Simulation summary

the reaction MoO2(NH)Cl* → MoO2NCl* + H* on Mo/N-terminated β-Mo2N(001) | harmonic transition-state theory on r2SCAN+rVV10//rev-vdW-DF2 (remark: the same calculation in rev-vdW-DF2 missed its lab check on barriers) | base-10 logarithm of the per-site reverse rate constant in s⁻¹ at 300 °C and unit coverages 3.4
detachment of a ligand from Ru(acac)3* to form Ru(acac)2* and acac* on the (10-11) facet of ruthenium, acac: acetylacetonate | harmonic transition-state theory on rev-vdW-DF2 (remark: this method missed its lab check on barriers) | base-10 logarithm of the per-site reverse rate constant in s⁻¹ at 300 °C and unit coverages 1.1 | reactive sticking coefficient at 300 °C (log10) 0.0
reaction of adsorbed NiCl2 with adsorbed Si to give adsorbed NiCl and adsorbed SiCl on Ni-terminated δ-Ni2Si(100), indexed with b < a < c | harmonic transition-state theory on optB88-vdW//rev-vdW-DF2 (remark: the same calculation in rev-vdW-DF2 missed its lab check on barriers; the saddle is only one stage's, and another may be higher; DFT didn't follow the whole path) | base-10 logarithm of the per-site reverse rate constant in s⁻¹ at 300 °C and unit coverages 10.5
the reaction SiClN(CH3)2* → N(CH3)2* + SiCl* on Si/Ti-terminated C54-TiSi2(131) (axes a < b < c) | harmonic transition-state theory on RPBE//rev-vdW-DF2 (remark: only an estimate, as no saddle converged; a reactant or product has no intact minimum) | base-10 logarithm of the per-site reverse rate constant in s⁻¹ at 300 °C and unit coverages 8.3
*Ni(CH3C(O)CHC(CH2)O)(acac) → *Ni(acac) + *CH3C(O)CHC(CH2)O over NiSi(111) (Ni/Si termination, acac = acetylacetonate), acac: acetylacetonate | harmonic transition-state theory on RPBE//rev-vdW-DF2 (remark: the surface itself rearranges; close to its periodic image, so may depend on the cell's size; the barrier may be too low, as DFT didn't follow the whole path) | base-10 logarithm of the per-site reverse rate constant in s⁻¹ at 300 °C and unit coverages 1.7
Langmuir–Hinshelwood step BH3* + Cl* → BH2* + HCl* on the (110) surface of Mo precovered with 5.3 Cl per nm², 1.12 nm² cell | harmonic transition-state theory on RPBE//rev-vdW-DF2 (remark: the layer rearranges into a higher form than its reference, and a lower one may exist; an adsorbed state may be short-lived) | base-10 logarithm of the per-site reverse rate constant in s⁻¹ at 300 °C and unit coverages 9.5
elementary step SiClOH* + * → SiOH* + Cl* on tetragonal MoSi2(112) with Si termination | harmonic transition-state theory on RPBE//rev-vdW-DF2 (remark: the surface itself rearranges; a lower minimum than the products' lies just after the saddle) | base-10 logarithm of the per-site reverse rate constant in s⁻¹ at 300 °C and unit coverages 7.1
AlH3(N(CH3)3)* decomposition to AlH3* and N(CH3)3* over Ir(111) | harmonic transition-state theory on r2SCAN+rVV10//rev-vdW-DF2 (remark: the same calculation in rev-vdW-DF2 missed its lab check on barriers; a bond is so stretched that an adsorbate may be little more than its pieces; it probably has a faster way to split; only an estimate, as no saddle converged) | base-10 logarithm of the per-site reverse rate constant in s⁻¹ at 300 °C and unit coverages 0.3
the reaction Al(CH3CH(CH3)O)(C2H5)2* → Al(C2H5)2* + CH3CH(CH3)O* on Al-terminated Al3Ti(110) | harmonic transition-state theory on optB88-vdW//rev-vdW-DF2 (remark: the same calculation in rev-vdW-DF2 missed its lab check on barriers; only an estimate, as no saddle converged; a reactant or product has no intact minimum) | base-10 logarithm of the per-site reverse rate constant in s⁻¹ at 300 °C and unit coverages 8.5
formation of Hhfac* and NH2NH* from hfac* and N2H4* on Rh(111), Hhfac: hexafluoroacetylacetone (enol), hfac: hexafluoroacetylacetonate | harmonic transition-state theory on rev-vdW-DF2 (remark: this method missed its lab check on barriers; the saddle has no imaginary mode on a rigid slab) | base-10 logarithm of the per-site reverse rate constant in s⁻¹ at 300 °C and unit coverages 10.8
the reaction HCl* + O* → OH* + Cl* on Al-terminated θ-CuAl2(001) | harmonic transition-state theory on optB88-vdW//rev-vdW-DF2 (remark: the same calculation in rev-vdW-DF2 missed its lab check on barriers; a lower minimum than the products' lies just after the saddle; no saddle, as the path falls straight to the products) | base-10 logarithm of the per-site reverse rate constant in s⁻¹ at 300 °C and unit coverages 7.4
dissociation of adsorbed CH3NH into adsorbed CH3N and an adsorbed H atom on Si-terminated PtSi(011) (axes b < a < c) | harmonic transition-state theory on RPBE//rev-vdW-DF2 (remark: the surface itself rearranges) | base-10 logarithm of the per-site reverse rate constant in s⁻¹ at 300 °C and unit coverages 3.3